crystal, system, functional, remark, "surface excess stress per side of the slab, parallel to the 5.06 Å cell axis (negative if compressive) [N/m]", excess stress per surface transverse to the 5.06 Å cell edge (positive values tensile) [N/m], absolute excess shear stress per surface along the 5.06 Å lattice vector [N/m]
a free-standing (101) film of 8 cation layers cut from polar orthorhombic (Pca21) ZrO2, "polar axis c, with 2 H2O taken up on each face per 37 Å² cell", r2SCAN+rVV10, not checked against measurements; includes the effect of the field from its faces' net charge; it may have no barrier to the lower form; only metastable, -2.38, 1.36, 0.35